First-principles data

Compound  System  Theory  Nearest-neighbour distance dNN of Sc (neighbour: C), charge +3 [angstrom]  Displacement of Sc from the lattice site in charge state +3 [angstrom]  Nearest-neighbour distance dNN of Sc (neighbour: C), charge +2 [angstrom]  Displacement of Sc from the lattice site in charge state +2 [angstrom]  Nearest-neighbour distance dNN of Sc (neighbour: C), charge +1 [angstrom]  Displacement of Sc from the lattice site in charge state +1 [angstrom]
4H-carborundum  scandium incorporated on the carbon sublattice, Wyckoff 2b site, 4-fold coordinated by Si, mean neighbour distance 1.88 Å  r2SCAN  2.19  1.52  2.20  1.51  2.19  1.47